First-principles data

Bi_Te in AlCuTe4Zn2 [I-42m, #121] was studied in r²SCAN, against HSE06's band edges, where its acceptor transition level relative to the valence band maximum equals 0.68 eV and its depth ΔE of the deepest defect level from the closer of E_c and E_v equals 0.68 eV.